Computed values

compound	symmetry	functional	absorption cross section per unit volume of a small sphere in water from 400 to 700 nm [μm²/μm³]	absorption cross section per unit volume of a small sphere in water from 700 to 1350 nm [μm²/μm³]
Ga4Pd4Ca3	I-43m	r²SCAN	28	4.2
InPd3Mg3	R-3m	r²SCAN	34	2.7
AgCuLaSi2	I-4m2	r²SCAN	14	7.2
CsCl-type PbS	-	r²SCAN	4.7	1.1
Al2MnHf	Cmcm	r²SCAN	14	3.9
AlSr4Si3	Pmm2	r²SCAN	13	5.9
Y3Rh5B2	P4/mbm	r²SCAN	19	5.6
Ni2SrP2	I4/mmm	r²SCAN	31	8.7